Q: What does LAK with a full core hole on r²SCAN geometries give for the O atom (of those within 4 Å) whose 1s level changes most at an O vacancy (charge 0) in amorphous In-Ga oxide (In:Ga = 3:1) (remark: such values missed their lab check; a learned potential made the glass; some sites may ionize in a larger cell; some sites aren't minima in HSE06; some sites include a lasting rearrangement of the glass)?
A: The site-averaged oxygen K-edge X-ray absorption centroid shift (14 sites, each referenced to the same atom without the defect) is 0.00 eV, the shift in the centre of gravity of the O K-edge absorption with respect to the same atom in the absence of the defect, minimum across 14 sites is -0.33 eV, the O K-edge absorption centroid shift relative to the same atom without the defect, maximum over 14 sites is 0.36 eV, the O K-edge XAS centroid shift std. dev. (1σ, 14 sites) is 0.18 eV, the site-averaged oxygen K-edge X-ray absorption centroid shift (5 sites bonded to 2 indium and 1 gallium atoms, each referenced to the same atom without the defect) is 0.06 eV and the shift of the centroid of the O K-edge absorption (relative to the same atom without the defect, mean over the 4 sites where it's bonded to 3 In) is 0.01 eV.

Q: What does LAK with a full core hole on r²SCAN geometries give for the O atom (of those within 4 Å) whose 1s level changes most at an O vacancy (charge 0) in low-density amorphous InGaZnO4 (5.24 g/cm³) (remark: such values missed their lab check; a learned potential made the glass; some sites include a lasting rearrangement of the glass)?
A: The site-averaged oxygen K-edge X-ray absorption centroid shift (17 sites, each referenced to the same atom without the defect) is 0.05 eV, the shift in the centre of gravity of the O K-edge absorption with respect to the same atom in the absence of the defect, minimum across 17 sites is -0.27 eV, the O K-edge absorption centroid shift relative to the same atom without the defect, maximum over 17 sites is 0.52 eV, the O K-edge XAS centroid shift std. dev. (1σ, 17 sites) is 0.23 eV, the site-averaged oxygen K-edge X-ray absorption centroid shift (4 sites bonded to 1 indium and 2 gallium atoms, each referenced to the same atom without the defect) is 0.25 eV and the shift of the centroid of the O K-edge absorption (relative to the same atom without the defect, mean over the 3 sites where it's bonded to 1 In, 1 Ga and 1 Zn) is -0.01 eV.

Task: estimate the r²SCAN with half a core hole result for the O atom (of those within 4 Å) whose 1s level changes most at an O vacancy (charge 0) in a-Ga2O3 (remark: such values missed their lab check; a learned potential made the glass; some sites include a lasting rearrangement of the glass).
Answer: site-averaged oxygen K-edge X-ray absorption centroid shift (17 sites, each referenced to the same atom without the defect) -0.19 eV, shift in the centre of gravity of the O K-edge absorption with respect to the same atom in the absence of the defect, minimum across 17 sites -0.61 eV, O K-edge absorption centroid shift relative to the same atom without the defect, maximum over 17 sites 0.33 eV, O K-edge XAS centroid shift std. dev. (1σ, 17 sites) 0.26 eV, shift of the centroid of the O K-edge absorption (relative to the same atom without the defect, mean over the 12 sites where it's bonded to 3 Ga) -0.14 eV and shift of the centroid of the O K-edge absorption (relative to the same atom without the defect, mean over the 3 sites where it's bonded to 4 Ga) -0.24 eV

Q: What does r²SCAN with a full core hole give for the O atom (of those within 4 Å) whose 1s level changes most at an O vacancy (charge 0) in amorphous phase of In-Ga-Zn-O with 4:2:3 cation stoichiometry (remark: such values missed their lab check; a learned potential made the glass; some sites may ionize in a larger cell; some sites include a lasting rearrangement of the glass)?
A: The site-averaged oxygen K-edge X-ray absorption centroid shift (15 sites, each referenced to the same atom without the defect) is -0.01 eV, the shift in the centre of gravity of the O K-edge absorption with respect to the same atom in the absence of the defect, minimum across 15 sites is -0.21 eV, the O K-edge absorption centroid shift relative to the same atom without the defect, maximum over 15 sites is 0.42 eV and the O K-edge XAS centroid shift std. dev. (1σ, 15 sites) is 0.19 eV.

Task: estimate the r²SCAN with a full core hole result for a hydroxyl's O at interstitial H (charge +1) in a-In2O3 (remark: such values missed their lab check; a learned potential made the glass; some sites aren't minima in HSE06; some sites include a lasting rearrangement of the glass).
Answer: site-averaged oxygen K-edge X-ray absorption centroid shift (16 sites, each referenced to the same atom without the defect) 1.08 eV, shift in the centre of gravity of the O K-edge absorption with respect to the same atom in the absence of the defect, minimum across 16 sites 0.60 eV, O K-edge absorption centroid shift relative to the same atom without the defect, maximum over 16 sites 1.81 eV, O K-edge XAS centroid shift std. dev. (1σ, 16 sites) 0.32 eV, shift of the centroid of the O K-edge absorption (relative to the same atom without the defect, mean over the 4 sites where it's bonded to 2 In) 1.16 eV and shift of the centroid of the O K-edge absorption (relative to the same atom without the defect, mean over the 11 sites where it's bonded to 3 In) 1.05 eV

Q: What does r²SCAN with a full core hole give for the O atom (of those within 4 Å) whose 1s level changes most at an O vacancy (charge +2) in amorphous In-Ga-O with In:Ga = 1:1 (remark: such values missed their lab check; a learned potential made the glass; some sites include a lasting rearrangement of the glass)?
A: The site-averaged oxygen K-edge X-ray absorption centroid shift (16 sites, each referenced to the same atom without the defect) is -0.01 eV, the shift in the centre of gravity of the O K-edge absorption with respect to the same atom in the absence of the defect, minimum across 16 sites is -0.56 eV, the O K-edge absorption centroid shift relative to the same atom without the defect, maximum over 16 sites is 0.61 eV, the O K-edge XAS centroid shift std. dev. (1σ, 16 sites) is 0.32 eV, the site-averaged oxygen K-edge X-ray absorption centroid shift (4 sites bonded to 2 indium and 1 gallium atoms, each referenced to the same atom without the defect) is 0.04 eV and the site-averaged oxygen K-edge X-ray absorption centroid shift (6 sites bonded to 1 indium and 2 gallium atoms, each referenced to the same atom without the defect) is 0.10 eV.

Q: What does r²SCAN with half a core hole give for the O atom (of those within 4 Å) whose 1s level changes most at an O vacancy (charge 0) in amorphous phase of In-Ga-Zn-O with 1:1:4 cation stoichiometry (remark: such values missed their lab check; a learned potential made the glass; some sites may ionize in a larger cell; some sites include a lasting rearrangement of the glass)?
A: The site-averaged oxygen K-edge X-ray absorption centroid shift (16 sites, each referenced to the same atom without the defect) is -0.19 eV, the shift in the centre of gravity of the O K-edge absorption with respect to the same atom in the absence of the defect, minimum across 16 sites is -0.64 eV, the O K-edge absorption centroid shift relative to the same atom without the defect, maximum over 16 sites is 0.07 eV, the O K-edge XAS centroid shift std. dev. (1σ, 16 sites) is 0.18 eV, the site-averaged oxygen K-edge X-ray absorption centroid shift (4 sites bonded to 1 gallium and 3 zinc atoms, each referenced to the same atom without the defect) is -0.11 eV and the shift of the centroid of the O K-edge absorption (relative to the same atom without the defect, mean over the 4 sites where it's bonded to 4 Zn) is -0.21 eV.

Q: What does r²SCAN with half a core hole give for the O atom (of those within 4 Å) whose 1s level changes most at an O vacancy (charge +2) in amorphous In-Zn-O with In:Zn = 1:1 (remark: such values missed their lab check; a learned potential made the glass; some sites aren't minima in HSE06; some sites include a lasting rearrangement of the glass)?
A: The site-averaged oxygen K-edge X-ray absorption centroid shift (16 sites, each referenced to the same atom without the defect) is -0.07 eV, the shift in the centre of gravity of the O K-edge absorption with respect to the same atom in the absence of the defect, minimum across 16 sites is -0.61 eV, the O K-edge absorption centroid shift relative to the same atom without the defect, maximum over 16 sites is 0.44 eV, the O K-edge XAS centroid shift std. dev. (1σ, 16 sites) is 0.25 eV, the site-averaged oxygen K-edge X-ray absorption centroid shift (6 sites bonded to 2 indium and 2 zinc atoms, each referenced to the same atom without the defect) is -0.06 eV and the site-averaged oxygen K-edge X-ray absorption centroid shift (4 sites bonded to 3 indium and 1 zinc atoms, each referenced to the same atom without the defect) is -0.03 eV.